Simulation summary

substitutional Cl at the O site in a-InGaZnO with In:Ga:Zn = 1:1:2, O site with initial bond lengths O–Zn = 1.93, 2.01, 2.11 Å and O–In = 2.08 Å by HSE06 (relaxed in HSE06) (remark: a learned potential made the glass; not checked against measurements; one site in one model; includes a lasting rearrangement of the glass) -> Fermi level, counted upwards from the conduction band minimum, at which the ion takes two electrons and parts into a neutral O vacancy and a distant ion (charge +1) 0.33 eV
F_O defect in melt-quenched amorphous InGaZnO₄ (quench rate: 3 K/ps), O site with d(O–Ga) = 1.87 Å, d(O–Zn) = 2.06 Å, d(O–In) = 2.12 Å in the defect-free cell by HISS (remark: a learned potential made the glass; not checked against measurements; one site in one model; includes a lasting rearrangement of the glass) -> Fermi level, counted upwards from the conduction band minimum, at which the ion takes two electrons and parts into a neutral O vacancy and a distant ion (charge +1) 0.25 eV